pre-reactive complex in the gas-phase reaction of NbBr₅ with (CH₃)₃CNH₂ forming Nb((CH₃)₃CNH)Br₄ and HBr, S = 0; ωB97X-D3(BJ); entropy with respect to the infinitely separated reactants (298 K, 1 bar) -184.8 J/(mol K); Hirshfeld charge of the first reactant fragment -0.17 e